DFT results

Rb2Sn2O3 (space group R-3m) | r2SCAN+rVV10, averaged at 300 K | average effective mass of holes 0.25 mₑ
zircon-type scandium arsenate (space group I41/amd) | a calculation of effective masses (r2SCAN on HSE06's structure, without spin-orbit coupling) | average effective mass of holes 2.71 mₑ | DOS effective mass of electrons mde 0.59 mₑ | effective electron mass mn* in the direction of lowest mass 0.59 mₑ | effective electron mass mn* in the direction of largest mass 0.63 mₑ | energy separation to the next conduction band at the CBM 0.88 eV | density of states effective mass of holes mdh 4.11 mₑ
Zn5Se4I2 (space group P-4m2) | r2SCAN, averaged at 300 K | average effective mass of holes 1.27 mₑ
Li2BiO2(OH) (space group P21/m) | r2SCAN+D4, averaged at 300 K | average effective mass of holes 0.69 mₑ